Calculated properties

MgDy$_{2}$Ge$_{2}$ [P4/mbm, No. 127] by phonons alone in PBEsol, at 300 K → mean free path of electrons at 300 K 8.2 nm
Mn$_{4}$Sr$_{7}$O$_{15}$ [I4/mmm, No. 139] by r2SCAN+U → volume 12.5 Å³ per atom